DFT results

orthorhombic Nb₄Rh₃Ir [Pmmm, No. 47] / r2SCAN / Nb 4d PDOS at EF (states/eV/Nb atom) 0.96 / Rh 4d PDOS at EF (states/eV/Rh atom) 0.43 / Ir 5d PDOS at EF (states/eV/Ir atom) 0.40
monoclinic Ti₈VBi₂ [C2/m, No. 12] / r2SCAN / 44 component of the elastic stiffness tensor in Voigt notation 51.8 GPa / 55 component of the elastic stiffness tensor in Voigt notation 37.6 GPa / 66 component of the elastic stiffness tensor in Voigt notation 49.2 GPa / 15 component of the elastic stiffness tensor in Voigt notation 2.7 GPa / 25 component of the elastic stiffness tensor in Voigt notation 7.9 GPa / 35 component of the elastic stiffness tensor in Voigt notation 1.5 GPa
monoclinic AgNpBr₅ [C2/c, No. 15], 237Np Mössbauer spectroscopy / r2SCAN / δ(Np) relative to NpAl₂ 1 mm/s
monoclinic AgGa₂O₂(AsO₄) [C2/c, No. 15] / r2SCAN / silver electric field gradient (Vzz) -8.47 ×10²¹ V/m² / EFG asymmetry parameter η at the Ag site 0.79 / gallium electric field gradient (Vzz) -4.55 ×10²¹ V/m² / EFG asymmetry parameter η at the Ga site 0.61 / magnitude of the Ga quadrupole coupling constant 18.8 MHz / highest NQR transition frequency for Ga 9.98 MHz
tetragonal Fe₂AlO₄ [P4₁22, No. 91] / r2SCAN+U / μ0M 0.16 T
tetragonal LaAgAl₅ [P4/mmm, No. 123] / r2SCAN / absorption cross section per unit volume of a small sphere in water from 400 to 700 nm 12 μm²/μm³ / absorption cross section per unit volume of a small sphere in water from 700 to 1350 nm 4.7 μm²/μm³
Ca2Ni3RuP4 [P-4m2] / r2SCAN / volume 14.6 Å^3/atom
hexagonal Rh₂BiSb [P6̄m2, No. 187] / r2SCAN / hyperbolic window width 0.00 eV / average interband dielectric loss factor ε″ over the 800–2500 nm band 26
tetragonal V₂WSi₂ [P4/mbm, No. 127] / r2SCAN / vanadium electric field gradient (Vzz) -1.13 ×10²¹ V/m² / EFG asymmetry parameter η at the V site 0.36 / magnitude of the V quadrupole coupling constant 1.42 MHz / highest NQR transition frequency for V 0.300 MHz / tungsten electric field gradient (Vzz) 8.68 ×10²¹ V/m² / EFG asymmetry parameter η at the W site 0.00
orthorhombic Ti₃TaC₄ [Cmmm, No. 65] / r2SCAN / 44 component of the elastic stiffness tensor in Voigt notation 210 GPa / 55 component of the elastic stiffness tensor in Voigt notation 223 GPa / 66 component of the elastic stiffness tensor in Voigt notation 209 GPa
rhombohedral YBiO₃ [R3̄, No. 148] / r2SCAN shifted to the HSE06 gap / RI at 589 nm (polarization ⊥ c) 2.27 / index of refraction along c at a wavelength of 589 nm 2.23
orthorhombic Nd₂Co₂SiC [Immm, No. 71] / r2SCAN / density of states at the Fermi level 0.35 per eV per atom
MgZn2Ga [P4/mmm] / r2SCAN / bulk modulus 68 GPa
tetragonal NbNi₆Te₂ [I4mm, No. 107] / r2SCAN / niobium electric field gradient (Vzz) 0.51 ×10²¹ V/m² / EFG asymmetry parameter η at the Nb site 0.00 / magnitude of the Nb quadrupole coupling constant 3.92 MHz / highest NQR transition frequency for Nb 0.654 MHz
cubic Sc₁₂MgNi₆ [Im3̄, No. 204] / r2SCAN / density of states at the Fermi level 1.23 per eV per atom
trigonal NaCoRhF₆ [P312, No. 149] / r2SCAN+U / CBM effective mass 6.30 m0
monoclinic CrMn₂Fe₆ [C2/m, No. 12] / r2SCAN / bare plasma frequency ωpl 3.84 eV / Fermi velocity vF (rms) 3.69 ×10⁵ m/s / product of electrical resistivity ρ and carrier mean free path λ 14.4 ×10⁻¹⁶ Ω m² / ωp,min 3.38 eV / maximum plasma energy ħω_p 4.05 eV / resistivity–mean free path product along the best axis 11.9 ×10⁻¹⁶ Ω m²
tetragonal MgMnFeO₄ [P4₁22, No. 91] / r2SCAN+U / minimum Mn–O interatomic distance 1.94 Å / minimum Mg–O interatomic distance 1.96 Å / minimum Fe–O interatomic distance 1.98 Å
orthorhombic SrMn₂B₆ [Immm, No. 71] / r2SCAN / occupation n_3d per Mn atom 5.7 / barycentre of the filled part of the Mn 3d band referenced to the Fermi energy -2.77 eV / occupation n_2p per B atom 2.6 / barycentre of the filled part of the B 2p band referenced to the Fermi energy -4.62 eV
monoclinic La₂FeCoGe₂C [Cm, No. 8] / r2SCAN / minimum Co–C interatomic distance 1.79 Å / minimum Fe–C interatomic distance 1.79 Å / minimum Co–Ge interatomic distance 2.39 Å / minimum Fe–Ge interatomic distance 2.40 Å / minimum La–C interatomic distance 2.75 Å
rhombohedral Cu₂Ti₃P₆TeO₂₄ [R3, No. 146] / r2SCAN+SOC / VB spin splitting 4 meV / spin-splitting parameter α of the valence band 0.06 eV Å / conduction-band spin splitting 5 meV
orthorhombic YScAu [Pnma, No. 62] / r2SCAN / density of states at the Fermi level 0.61 per eV per atom
tetragonal KRh₂P₂ [I4/mmm, No. 139] / r2SCAN / potassium electric field gradient (Vzz) -1.13 ×10²¹ V/m² / EFG asymmetry parameter η at the K site 0.00 / magnitude of the K quadrupole coupling constant 1.64 MHz / highest NQR transition frequency for K 0.821 MHz / rhodium electric field gradient (Vzz) 1.80 ×10²¹ V/m² / EFG asymmetry parameter η at the Rh site 0.00
Sr3Zn2Sb4 [C2/m] / r2SCAN+rVV10 / modulus of elasticity in shear 24.5 GPa / E 61.5 GPa / negative ratio of transverse to axial strain 0.26 / crystal density 5.49 g/cm³ / bulk modulus (K) 41.4 GPa / universal anisotropy factor AU 0.42
MnNi3Zn4 [Immm] / r2SCAN / on-site magnetic moment m_Mn 3.73 Bohr magnetons
monoclinic La₆SbAs₃S₂ [C2/m, No. 12] / r2SCAN+rVV10 / 46 component of the elastic stiffness tensor in Voigt notation -9.6 GPa
Sc6Ni5Pd [Cmmm] / r2SCAN / volume 16.0 Å^3/atom
Ba2Au4In3Ga [P-4m2] / r2SCAN / bare plasma frequency ωpl 4.40 eV / Fermi velocity vF (rms) 5.88 ×10⁵ m/s / product of electrical resistivity ρ and carrier mean free path λ 15.8 ×10⁻¹⁶ Ω m² / ωp,min 3.36 eV / maximum plasma energy ħω_p 4.84 eV / resistivity–mean free path product along the best axis 12.6 ×10⁻¹⁶ Ω m²
tetragonal CsCo₂S₂ [I4/mmm, No. 139] / r2SCAN / hyperbolic window width 0.28 eV / average interband dielectric loss factor ε″ over the 800–2500 nm band 3.4
rhombohedral Zr₂PTe₂ [R3̄m, No. 166] / r2SCAN+rVV10 / zirconium electric field gradient (Vzz) -2.70 ×10²¹ V/m² / EFG asymmetry parameter η at the Zr site 0.00 / magnitude of the Zr quadrupole coupling constant 11.5 MHz / highest NQR transition frequency for Zr 3.45 MHz / phosphorus electric field gradient (Vzz) -0.69 ×10²¹ V/m² / EFG asymmetry parameter η at the P site 0.00
tetragonal La₃Ta₂N₆ [I4/mmm, No. 139] / r2SCAN (remark: metallic, and in good metals electrons carry most of the heat) / κel at room temperature from the Wiedemann–Franz relation 14 W m⁻¹ K⁻¹ / bulk-to-shear modulus ratio 1.91 / compressional wave velocity 5.84 km/s / S-wave velocity VS 3.24 km/s / Debye-averaged speed of sound 3.61 km/s / θD 434 K / glass limit of κ_lat 1.1 W m⁻¹ K⁻¹
monoclinic Ag₅TeO₄ [C2/m, No. 12] / r2SCAN / worst-axis ρ0λ 131 ×10⁻¹⁶ Ω m²